Simulation summary

r²SCAN+rVV10 gives a 5-atom Fe cluster on bare wurtzite ZnO(10-10) (lowest form found, unreacted with the surface) (remark: this method missed its lab check; rests on an intact structure that is metastable against reacting with the surface) a fragmentation energy into adsorbed clusters of 3 and 2 atoms of 1.73 eV.
harmonic transition-state theory on r²SCAN+rVV10//rev-vdW-DF2 predicts that the reaction HCOOH* → HCO* + OH* on Mo(110) precovered with 6.2 O per nm² (1.12 nm² cell) (remark: the same calculation in rev-vdW-DF2 missed its lab check on clean surfaces' barriers; the layer rearranges into a higher form than its reference, and a lower one may exist; any barrier to entering the layer is left out) has a log10 of the unblocked reaction probability per gas-surface encounter at 300 °C (no blocking by the layer) of 0.0.
rev-vdW-DF2 with HSE06 band edges predicts that W on Sn's site in Zn2SnO4 (space group P4122) (with the pure elements as reservoirs) (remark: not checked against measurements) has a ΔH$_{f}$ (E$_{F}$ = E$_{VBM}$ + E$_{g}$/2) of -2.63 eV and a preferred defect charge q with the electron chemical potential at mid-gap of 2 e.
rev-vdW-DF2//r²SCAN+rVV10 gives the reaction Mg* + 2 Cl* + 2 PF3(g) → Mg vacancy + MgCl2(PF3)2(g) at a top Mg atom (originally bonded to 5 Cl) on MgCl2(10-14) (1.56 nm² cell) (remark: not checked against measurements) a ΔE$_{rxn}$ per atom removed (overall reaction) of 2.61 eV.
binary-encounter-Bethe (BEB) theory on G0W0 levels//ωB97X-D3(BJ) gives gaseous B(SiH3)Cl2 (name: dichloro(silyl)borane) (remark: this method missed its lab check) a total electron-impact ionization cross section at the peak of 13.0 Å².
PBE0-D3(BJ) on r²SCAN+rVV10 geometries predicts that the reaction Si-C + HBr → Si-Br + H-C of one molecule with one Si-C bond in SiOCN (amorphous, 11 at% H, model formula Si$_{40}$O$_{40}$N$_{18}$C$_{10}$H$_{14}$) (at one 1.88 Å bond picked as typical, with the attacked Si bonded to 2 O, 1 N and 1 C, and the leaving C to 2 H and 2 Si at angles of 106°, 106° and 129° to the bond) (remark: the glass is a bond-switching model) has a computed band gap E$_{g}$ at Γ of the pristine host (no molecule present) of 6.04 eV, a computed E$_{g}$(Γ) of the cell in the reactant complex of 6.04 eV, a computed E$_{g}$(Γ) at the transition state of 5.27 eV and a computed Γ–Γ gap of the periodic cell in the product configuration of 5.68 eV.
HSE06 on r²SCAN geometries gives an O atom (of a hydroxyl; neighbours Zn at 2.12 Å (which has 4 O), In at 2.24 Å (6 O), In at 2.26 Å (5 O); H at 1.006 Å; 1.01 Å from the defect) at interstitial H (charge -1; as a hydroxyl; nearest metals Zn at 2.6 Å, Zn at 2.6 Å, In at 2.6 Å, In at 2.8 Å and In at 2.8 Å) in amorphous In-Ga-Zn-O (In:Ga:Zn = 2:1:3) (remark: such values missed their lab check; a learned potential made the glass; it may ionize in a larger cell; metals trap two of the electrons, and in HSE06 such forms are almost never as stable as charge +1; includes a lasting rearrangement of the glass) a C_Q(¹⁷O) of -3.81 MHz and an asymmetry η$_{Q}$ of the quadrupole coupling tensor of 0.78.
binary-encounter-Bethe (BEB) theory on G0W0 levels//ωB97X-D3(BJ) gives gaseous Se(NH2)(OtBu) (name: amido(tert-butoxo)selenium) (remark: not checked against measurements) a total electron impact ionisation cross-section at 70 eV of 20.4 Å², a total electron impact ionisation cross-section at 100 eV of 19.8 Å², a total electron impact ionisation cross-section at 200 eV of 15.7 Å², a total electron impact ionisation cross-section at 500 eV of 9.17 Å² and a total electron impact ionisation cross-section at 1000 eV of 5.55 Å².
DD-PBE0 on HSE06 geometries predicts that Zr on Y's site next to interstitial H in cubic Y2O3 (space group Ia-3) (charge -1, spin 1/2, on the Y site with 6 O at a mean 2.28 Å, about C1 symmetry, nucleus: Zr with 6 O at 2.15 to 2.26 Å, part of the defect and with the most spin) has a spin density integrated over the atom's Voronoi cell of 0.430 electrons.
detailed balance with unit sticking on optB88-vdW//rev-vdW-DF2 gives the SiCl$_{3}$F adsorbate on a Ni/Si-terminated NiSi(010) slab (bulk axes b < a < c) (remark: the same calculation in rev-vdW-DF2 missed its lab check on binding energies) a desorption rate constant at 200 °C, log10(k/s⁻¹) of 11.5, a desorption rate constant at 300 °C, log10(k/s⁻¹) of 12.2 and a desorption rate constant at 400 °C, log10(k/s⁻¹) of 12.7.
ωB97M-V//ωB97X-D3(BJ) gives gaseous TeMe(NHtBu) (name: (tert-butylamido)(methyl)tellurium) (remark: not checked against measurements; the ion is at best metastable) an adiabatic ionization energy of 7.17 eV.
r²SCAN+rVV10 gives an unsupported 6-cation-layer (111) slab cleaved from ferroelectric o-ZrO$_{2}$ (Pca21) (polar axis c, with 1 × (OH⁻ added on the positive face and H⁺ added on the negative face), doped with 1 Ge for Zr per 46 Å² cell, dopants in the middle layers) (remark: not checked against measurements; sensitive to the arrangement of H; its sign can depend on which middle layer the dopants took) a doping-induced change in the vacuum level difference (positive polar surface minus negative polar surface) of 0.31 eV.
HSE06 on r²SCAN geometries gives a Zn atom (bonded to 5 O at 1.89 to 2.25 Å) in amorphous InZnO_x (In/Zn = 1/2) (defect-free, quenched sample 4) (remark: such values missed their lab check; a learned potential made the glass) an electric quadrupole interaction constant C_Q(⁶⁷Zn) of -33.0 MHz.
r²SCAN+rVV10 gives the reaction Cl* + H* → HCl (ligand's removal by adsorbed hydrogen; following HCl → Cl* + H*) on bare Cu(111) (0.88 nm² cell) a net charge of the reacting Cl atom from Bader analysis of the transition state of -0.42 e and a net charge of the reacting H atom from Bader analysis of the transition state of 0.10 e.
r2SCAN predicts that K$_\text{Ta}$ in hexagonal tantalum diboride (space group P6/mmm) has a Bader charge on K of 0.46 e, a K magnetic moment of 0 μ_B, a V$_{rel}$ of 6.5 Å^3, a minimum K-B distance of 2.48 Å and a minimum K-Ta distance of 3.11 Å.
rev-vdW-DF2 predicts that the band of the rock of NH2 bonded to Hf and Si (mixed with the twist of NH2 bonded to Hf and Si; one mode per cell) at the reacting site after the step N-H* + HfI4 → N-HfI3* + HI on β-Si3N4(0001) with 6.0 NH2 and 6.0 NH per nm² (1.5 nm² cell) (remark: not checked against measurements; the product may have lower forms; less sure, as it couples to atoms that were held) has an infrared intensity per cell for polarization perpendicular to the surface of 1.2 km/mol.